Calculated properties

MACE-MPA-0 (machine-learned potential) predicts that CaZnOS [P63mc] has a bulk modulus K of 70 GPa.

GGA-PBEsol predicts that Au1 Ru5 [P4/mmm] has a bulk modulus K of 293 GPa.